DFT results

Q: What does r2SCAN give for Ni5ZnS (P4/mmm)?
A: The formation energy is -0.2 eV/atom.

Task: estimate the r2SCAN result for LaNiIrAl5 (Imm2).
Answer: formation energy -0.8 eV/atom

Q: What does r²SCAN+U give for CaCoF4 (Cmmm)?
A: The formation energy is -3.2 eV/atom.

Q: What does r2SCAN give for Cu2NpSb2O4Se2 (C2/m)?
A: The formation energy is -1.5 eV/atom.

Task: estimate the r2SCAN result for Sc4NiAu2Zn (R-3m).
Answer: formation energy -0.6 eV/atom

Q: What does r²SCAN+U give for Cu3GeCl2F6 (C2/m)?
A: The formation energy is -1.8 eV/atom.

Q: What does r2SCAN give for LaScGa (P4/nmm)?
A: The formation energy is -0.5 eV/atom.

Task: estimate the r2SCAN result for Pd5PtIn2 (Pbam).
Answer: formation energy -0.5 eV/atom

Q: What does r2SCAN give for Zr3PdZn2 (P4mm)?
A: The formation energy is -0.4 eV/atom.

Task: estimate the r²SCAN+rVV10 result for Sn3AsSe2 (C2/c).
Answer: formation energy -0.3 eV/atom

Q: What does r2SCAN give for DyNiP (P63/mmc)?
A: The formation energy is -1.4 eV/atom.

Task: estimate the r²SCAN+rVV10 result for AgGaCl4 (I-4).
Answer: formation energy -1.2 eV/atom